Mg4InGaP2N8 [Pm] / DFT-PBEsol / ΔEf -0.82 eV per atom
half-Heusler SnIrTa / DFT (LDA) (remark: doubtful: it includes the strain energy of another functional's geometry) / ΔEf -0.50 eV per atom
cubic Bi4PtPd3Y4 [P-43m] / PET-OMat-S (machine-learned potential) / ΔEf -0.95 eV per atom
triclinic Sn2Ba4SeS7 [P1] / DFT (LDA) (remark: doubtful: it includes the strain energy of another functional's geometry) / ΔEf -1.50 eV per atom
Ni2CuZn5 [I4/mmm] / DFT-HSE06 / ΔEf -0.16 eV per atom
tetragonal Ti2ZrPb3O9 [P4mm] / DFT-HSE06 / ΔEf -2.42 eV per atom
rhombohedral Sn2InSb [R3m] / BEEF-vdW (remark: doubtful: it includes the strain energy of another functional's geometry) / ΔEf 0.12 eV per atom
cubic Zr3ScO [Pm-3m] / SOGGA11 / ΔEf -0.97 eV per atom